PBEsol predicts that MgCuIn4S8 (F-43m) has a mixing enthalpy with respect to I41/amd CuIn2S4 and I41/amd MgIn2S4 of 11.10 meV atom⁻¹.